Simulation summary

Task: estimate the DFT-PBEsol result for the point defect P_O (4-fold site) in double perovskite barium neodymium niobate (16.7% P-doped) (remark: doubtful).
Answer: net spin magnetic moment per cell 2.106 μ_B and largest local magnetic moment (spin contribution) 2.663 μ_B

Task: estimate the DFT (r2SCAN) result for the (112̄0) surface of ordered In₀.₅Ga₀.₅Te [R3̄m] (8.5 Å slab).
Answer: density of states N(E) averaged over approximately E_F ± 0.2 eV 0.351 states/eV per atom

Q: What does DFT-PBEsol give for the (112̄0) surface of titanium dioxide (TiO₂) [P6₂22] (6.7 Å slab)?
A: The ionization potential is 6.88 eV.
In experiments on TiO2 (anatase, I41/amd), the ionisation energy is 7.3 eV (valence band maximum relative to vacuum).

Q: What does rev-vdW-DF2 give for the point defect V_S× in PtSSe [P2₁/m] (supercell of 24 atoms) (remark: doubtful: the average over energy may be far from the value at the Fermi level itself, and can even change the other way)?
A: The density of states N(E) averaged over approximately E_F ± 0.4 eV is 0.261 states/eV per atom.

Task: estimate the DFT-PBE result for an ultrathin sheet of ReWSe₄ [P1̄] (1L).
Answer: density of states N(E) averaged over approximately E_F ± 0.2 eV 0.243 states/eV per atom

Q: What does DFT-PBE give for the (010) surface of monoclinic Ga2S3 [Cc] (12.8 Å film)?
A: The ionization potential is 5.68 eV.

Task: estimate the DFT-PBE result for Bi₂InTl [Pmma].
Answer: density of states N(E) averaged over approximately E_F ± 0.4 eV 0.470 states/eV per atom

Q: What does GFN1-xTB (tight binding) give for In3GaN4 [P-43m]?
A: The energy relative to the composition-weighted average of InN and GaN in their F4̄3m forms is -39.75 meV per atom.

Task: estimate the revPBE result for the point defect Co_Cu× (next to 8 Al and 3 Co) in Al₆Cu₂AgCo [P3m1] (supercell of 30 atoms).
Answer: density of states N(E) averaged over approximately E_F ± 0.4 eV 0.243 states/eV per atom

Task: estimate the DFT-PBEsol result for ordered PbS₀.₅Se₀.₅ [Pmmm] (biaxial ε_∥ = +0.75% in (100) ∥ {110}_cubic).
Answer: calculated energy separation between the highest filled and lowest empty states 0.019 eV

Task: estimate the DFT (LDA) result for a sheet of BN [P-6m2] (2 layers) (remark: doubtful).
Answer: ionization potential 6.13 eV

Q: What does DFT-PBEsol give for the (1 1 0) surface of ordered In₀.₂Al₀.₈ [I4/mmm] (6.3 Å slab) (remark: doubtful: it includes the strain energy of another functional's geometry)?
A: The surface energy is 0.82 J/m2.

Q: What does PET-OMat-S (machine-learned potential) give for L12 CdPt₃?
A: The V/N is 16.5 A^3/atom.

Q: What does HSE06@PBE give for an ultrathin sheet of boron arsenide (BAs) [P3m1] (4-layer stack) (remark: doubtful)?
A: The ionization potential is 5.13 eV.

Q: What does revPBE+D3(BJ) give for ZnMgGe₂O₆ [R3]?
A: The calculated widest gap in the density of states around E_F is 3.102 eV and the calculated energy separation between the highest filled and lowest empty states is 3.102 eV.

Task: estimate the DFT-PBE result for the (0001) surface of Hf₃Sc [P6₃/mmc] (7.6 Å slab).
Answer: electron work function 4.13 eV